GGA-PBEsol run on tetragonal Ni₅CoFe₆ (space group P4/mmm), +3% biaxial strain in (001), no Poisson relaxation (remark: doubtful) finished: energy relative to the unstrained cell = 24.30 meV/atom